Calculated properties

1. Ti at the Σ17 (410)[001] symmetric tilt grain boundary in fcc Cu, one solute atom per 0.79 nm²: GGA-PBEsol (remark: the same calculation in r2SCAN missed its lab check) segregation energy from a substitutional site in bulk Cu (negative if bound) (most stable site) -0.81 eV